akimotoite (MgO₃Si) in No. 148, Ir at the Mg position (IrMg), on 1 of 14 sublattice sites by LDA (remark: doubtful: it includes the strain energy of another functional's geometry) → ΔE_sub 8.8 eV
karelianite (O₃V₂) by r2SCAN → average DOS within approximately ±0.4 eV of the Fermi level 0.479 states/eV per atom, spin polarization ratio near the Fermi energy 99.12 %, highest spin magnetic moment among all atomic sites 1.660 μB; vs measured: ordered moment = 1.2 μB (for V)
InPd₂Zr, film, in (110) orientation,, around 7 angstroms thick, outermost indium swapped out for gallium by r2SCAN → vacuum work function 4.2 eV
CrGe₂LiO₆(001) in No. 15, 10.2 Å thick by HISS → ionization potential (IP) 7.9 eV
Cl₃Pu, Te at the Cl position (TeCl) (2-fold site) in a sheet, on 1 of 24 sublattice sites by PBEsol → unit-cell parameter a 3.854 Å, lattice constant b 8.446 Å, distance between the outermost atomic planes 4.483 Å, mean dopant–neighbour distance over the 2 closest atoms 2.955 Å, ΔA_atom/A_atom 0.232 %
LiRb₂S₄V(010) in No. 70, 13.0 Å thick by CHGNet 0.3.0+D3(BJ) (machine-learned potential) → γ_surf 0.3 J/m²
CoFe₆Pd₅ in No. 71 by PBEsol → B0 198 GPa
Pd₅SbTi in No. 123, neutral Pd-on-Sb antisite (PdSb), 28-atom supercell by r2SCAN → mean outward NN displacement Δr around the defect 0.002 Å, maximum change in position of a host atom 0.026 Å
Cd₃CsLiO₄ in No. 8 by r2SCAN → calculated largest spacing between adjacent energy levels near the Fermi level 1.428 eV, calculated energy gap between occupied and unoccupied states 1.428 eV
Mo₄V(100) in No. 12, 6.3 Å thick by HSE06 (remark: doubtful: it includes the strain energy of another functional's geometry) → γ_surf 3.3 J/m²
I₅In₂Tl₃ in No. 12 by PBEsol → minimum optical phonon frequency ω_min at the Γ point (imaginary modes negative) 26.13 cm⁻¹
B₄Hf₅Nb in No. 83 by PBEsol → average DOS within approximately ±0.4 eV of the Fermi level 0.741 states/eV per atom, Nb₃B₂–Hf₃B₂ mixing energy (P4/mbm endmembers as reference) -7.600 meV atom⁻¹